DFT results

rev-vdW-DF2 gives the reaction PtCl2(CO)2* → PtCl2(CO)* + CO* on Si-terminated PtSi(011) (axes b < a < c) precovered with 5.7 Cl per nm² (surface cell area 1.58 nm²) (remark: the saddle has no imaginary mode on a rigid slab; the surface itself rearranges; the layer rearranges into a higher form than its reference, and a lower one may exist) a Pt-C bond length in the transition state (breaking bond) of 2.81 angstrom, a Bader charge on the adsorbate in the transition state (net) of -1.40 e and an E_ZPE(TS) − E_ZPE(IS) of -0.05 eV.